{"formula": "orthorhombic Cr₂ScK₄F₁₂", "sg": "Fdd2", "xc": "r2SCAN+U", "FM stabilisation energy against the most favourable competing order [meV per magnetic atom]": -6}
{"formula": "orthorhombic sodium manganese dioxide (NaMnO₂)", "sg": "Pmmn", "xc": "r2SCAN+U", "FM stabilisation energy against the most favourable competing order [meV per magnetic atom]": -74.6}